| crystal | space group | system | functional | result | measured |
|---|---|---|---|---|---|
| Au3AgIn | P3m1 | Zn substituting for In, 1 in 6 | PBE | lattice parameter a 4.586 Å; unit cell dimension c 5.717 Å; mean distance between the dopant and its 11 nearest neighbours 3.037 Å; change in cell volume per atom -0.977 % | - |
| rocksalt hafnium monocarbide | - | point defect Cl_C, 1 in every 16 substituted | PBE | lattice parameter a 4.685 Å; mean distance between the dopant and its 6 nearest neighbours 2.512 Å; change in cell volume per atom 2.476 % | - |
| Nb3CN2 | P-6m2 | point defect Mo_Nb (next to 3 C and 3 N), 1 in every 12 substituted | PBEsol | lattice parameter a 2.953 Å; unit cell dimension c 8.534 Å; mean distance between the dopant and its 6 nearest neighbours 2.207 Å; change in cell volume per atom -0.793 % | - |
| Hf6ZrInN8 | I4/mmm | - | PBEsol | lattice parameter a 6.391 Å; unit cell dimension c 9.039 Å | - |
| YScAuGa | P-43m | point defect Ti_Y, 1 in every 8 substituted | PBEsol | lattice parameter a 6.861 Å; mean distance between the dopant and its 8 nearest neighbours 2.748 Å; change in cell volume per atom -1.730 % | - |
| SnSi5C6 | P3m1 | point defect In_Si (site 5 of 5), 1 in every 15 substituted | PBE | lattice parameter a 3.200 Å; unit cell dimension c 15.81 Å; mean distance between the dopant and its 4 nearest neighbours 2.190 Å; change in cell volume per atom 2.342 % | - |
| anatase hafnium dioxide | I4_1/amd | point defect Nb_Hf, biaxial ε∥ = -0.5% on (001), doping level 1/10 | PBEsol | lattice parameter a 3.953 Å; unit cell dimension c 10.48 Å; mean distance between the dopant and its 6 nearest neighbours 2.039 Å; change in cell volume per atom -0.462 % | - |
| Ba2ZrNbO6 | P4/mmm | - | PBE | lattice parameter a 4.177 Å; unit cell dimension c 8.346 Å | - |
| TiGe2 (titanium digermanide) | Immm | - | PBEsol | lattice parameter a 3.074 Å; b-axis lattice constant 3.515 Å; unit cell dimension c 8.709 Å; theoretical density 6.816 g/cm3; mean distance to the closest neighbouring atom 2.729 Å; separation of the closest pair of atoms 2.729 Å | TiGe2 (TiSi2 type, Fddd): density = 6.69 g/cm³ (X-ray) |
| Zr4Co7Si6 | Im-3m | point defect Sn_Si, with 16.7% tin | PBEsol | lattice parameter a 7.754 Å; mean distance between the dopant and its 10 nearest neighbours 2.743 Å; change in cell volume per atom 3.857 % | - |
| Mn2IrGe | F-43m | point defect As_Ge, 1 in every 8 substituted | PBEsol | lattice parameter a 5.858 Å; mean distance between the dopant and its 8 nearest neighbours 2.513 Å; change in cell volume per atom 0.200 % | - |
| LaZn2InAs | P4/nmm | - | PBE | lattice parameter a 4.707 Å; unit cell dimension c 10.11 Å; theoretical density 6.809 g/cm3; mean distance to the closest neighbouring atom 2.768 Å; separation of the closest pair of atoms 2.586 Å | - |